Computed values

When a freestanding (011)-oriented monoclinic Hf0.5Zr0.5O2 (P21/c) thin film with a thickness of 8 cation layers (alternating Hf/Zr layers, coverage of 3 NH3 per 38 Å² surface cell on each side) is calculated with r2SCAN+rVV10 (remark: not checked against measurements; sensitive to the arrangement of H), the spacing between cation layers 7 and 8 (counted from the face with the higher vacuum level) is 1.498 Å.